Computed values

Calculations on a Si vacancy near the heterointerface of Si0.5Ge0.5 coherently grown on Si(001) (3.4 Å deep in Si, measured from interface 1) with HSE06 (remark: one site in one model; shallow levels aren't counted; the defect moves or rebonds away from this site) yield a stable charge state at the VBM of Si0.5Ge0.5 of 0.00 e and a thermodynamically stable charge state at EF = E_CBM in Si0.5Ge0.5 of -2 e.

Calculations on interstitial H near the interface of SiO2 on relaxed Si0.5Ge0.5(001) (1.0 Å into amorphous SiO2 from interface 2, bonded to 1 Ge + 1 Si at charge +1 and to 1 Si at charge -1) with TASK (remark: one site in one model; shallow levels aren't counted) yield a stable charge state at the VBM of Si0.5Ge0.5 of 1 e and a thermodynamically stable charge state at EF = E_CBM in Si0.5Ge0.5 of -1 e.